{"compound": "monoclinic Zn2Cd3S3Te2", "space_group": "#5", "method": "PBEsol", "computed band gap E_g [eV]": 0.90}